DFT results

crystal; symmetry; system; theory; longest Al–neighbour distance in the first coordination sphere [Å]; (V − V_0)/V_0 [%]
ordered In₀.₂₅Al₀.₇₅P₀.₅As₀.₅; Pmm2; at p = 1.5 GPa; r²SCAN; 2.441; -1.832